First-principles data

formula; space group; case; functional; remark; result; measured
V₃Cu₂; I4/mmm, #139; (001) surface plane, thickness t = 6.9 Å; DFT (r2SCAN); -; electronic density of states near the Fermi level (within about 0.2 eV) 1.202 states/eV per atom; -
Pd₃In; Pm3̄m, #221; substitutional Re on the Pd site, site fraction 1/24; DFT (PBEsol); doubtful; substitution energy 2.05 eV; -
ScSbSeTe2; C2/m; neutral Te-on-Se antisite (next to 6 Sb), 30-atom cell, from the pure elements; r2SCAN-L; doubtful: it includes the strain energy of another functional's geometry; ΔEf 0.56 eV; -
Y₂Sc₂BBr₅; C2/m, #12; -; SCAN+rVV10; -; electronic density of states near the Fermi level (within about 0.4 eV) 0.386 states/eV per atom; -
InAl₄P₂As₃; Imm2, #44; -; MS2; doubtful: it includes the strain energy of another functional's geometry; enthalpy of formation -0.56 eV/atom; -
CsCNSe; Pnma, #62; -; HSEsol; -; calculated Eg (direct) 4.686 eV; -
Pt₃PdTe₈; C2/m, #12; neutral missing Te atom (site 2 of 3), 36-atom host supercell; optB88-vdW; -; electronic density of states near the Fermi level (within about 0.4 eV) 0.422 states/eV per atom; -
MgCeNi₄; F4̄3m, #216; substitutional Cu on the Ni site, site fraction 1/32; DFT (r2SCAN); -; substitution energy 0.34 eV; -
Ta₂Se₃; P2₁/m, #11; (010) surface plane, thickness t = 5.0 Å; DFT (PBEsol); -; calculated Eg 0.36 eV; -
MgZn₅S₅Te; P3m1, #156; neutral antisite Zn on the Mg sublattice, relative to the pure elements, supercell of 48 atoms; DFT (r2SCAN); -; ΔEf 1.28 eV; -
BaMgS₂; Pnma, #62; (001) surface plane, thickness t = 13.8 Å; rev-vdW-DF2; doubtful: the cell's symmetry or starting geometry may have kept it from a lower structure; calculated Eg (direct) 2.258 eV; -
BaAgI₃; C2/m, #12; -; r2SCAN+D4; -; enthalpy of formation -1.55 eV/atom; -
Ca₂MoWO₈; P2/c, #13; -; DFT (PBEsol); -; electron effective mass 3.25 m0; -
AuGaTe₃; P1̄, #2; (010) surface plane, thickness t = 19.2 Å; DFT (PBEsol); -; "average nearest-neighbor distance 2.628 Å; slab thickness between the outermost nuclei 18.40 Å; minimum interatomic distance 2.576 Å"; -
YBiO2I2; P4mm; sheet, 3 layers; HSE06+D3; doubtful; E_vac − E_CBM 4.89 eV; -
Ti₃Ni₅; P4/mmm, #123; -; WC; -; calculated Eg 0.00 eV; -
GeAs₂Te₄; R3̄m, #166; isolated sheet, 1 ML; rVV10; -; E_vac − E_CBM 4.38 eV; -
CoNi₃Cu₂; P3̄m1, #164; (0001) surface plane, thickness t = 6.1 Å; HSE12s; doubtful; net spin moment 0.87 Bohr magnetons per atom; -
BaRh₂GaAs; I4mm, #107; -; DFT (PBEsol); -; "electronic density of states near the Fermi level (within about 0.2 eV) 0.303 states/eV per atom; Hill shear modulus 44.45 GPa; E_VRH 110.5 GPa; elastic stiffness constant C11 157.6 GPa; elastic stiffness constant C12 64.75 GPa; elastic stiffness constant C13 50.34 GPa"; -
Cs₃SbTe₃; R3m, #160; -; r2SCAN+rVV10; -; "calculated max. energy gap near EF 1.438 eV; calculated gap between the highest occupied and lowest unoccupied levels 1.438 eV"; -
NbTi₂Sn₂S₁₀; C2/m, #12; -; r2SCAN+D3(BJ); -; average layer spacing d_avg 5.779 Å; -
B₅PAs₂Sb₂; Imm2, #44; (010) surface plane, thickness t = 6.9 Å; DFT (r2SCAN); -; E_surf 1.37 J/m²; -
Y₃GaSi₃; Imm2, #44; neutral antisite Ga on the Si sublattice (3-fold site), relative to the pure elements, supercell of 35 atoms; DFT (r2SCAN); -; ΔEf -0.16 eV; -
NbW₂Mo; Immm, #71; (010) surface plane, thickness t = 4.5 Å; MS0; doubtful: it includes the strain energy of another functional's geometry; E_surf 3.12 J/m²; -
alpha-cristobalite GeO₂; -; substitutional Ni on the Ge site, site fraction 1/8; CAM-B3LYP; -; "calculated max. energy gap near EF 4.762 eV; calculated gap between the highest occupied and lowest unoccupied levels 4.762 eV; net spin magnetic moment per cell 4 Bohr magnetons; maximum atom-resolved spin moment 2.227 Bohr magnetons"; undoped GeO2 (rutile, P42/mnm): band gap = 4.68 eV
TiCoAl₄; Amm2, #38; (010) surface plane, thickness t = 9.8 Å; DFT (PBEsol); -; WF 4.28 eV; -
YAu₃; Pmmn, #59; -; DFT (PBEsol); -; electronic density of states near the Fermi level (within about 0.4 eV) 0.354 states/eV per atom; -
TaRh₇; Fm3̄m, #225; neutral O interstitial, 32-site supercell, μ_Rh at the Rh-rich limit; hybrid DFT (HSE06); doubtful: it includes the strain energy of another functional's geometry; ΔEf 0.20 eV; -
Sc₂Pt₄AlSi₃; P4̄m2, #115; neutral Sc self-interstitial, relative to the pure elements, supercell of 40 atoms; hybrid DFT (HSE06); doubtful: it includes the strain energy of another functional's geometry; ΔEf 2.30 eV; -
Zr₂AuGe₂; P4/mbm, #127; (100) surface plane, thickness t = 10.2 Å; r2SCAN+SOC; doubtful: it includes the strain energy of another functional's geometry; E_surf 1.62 J/m²; -
LaV6Sn6; P6/mmm; (10-11) surface, 4.2 Å film; DFT (PBEsol); -; "electronic density of states near the Fermi level (within about 0.2 eV) 0.973 states/eV per atom; spin polarization P close to the Fermi level 1.96 %; maximum atom-resolved spin moment 0.498 Bohr magnetons"; -
PbZnS₂; P3m1, #156; substitutional P on the S site (site 4 of 4), site fraction 1/16; PBEsol+D3; doubtful: it includes the strain energy of another functional's geometry; substitution energy 1.12 eV; -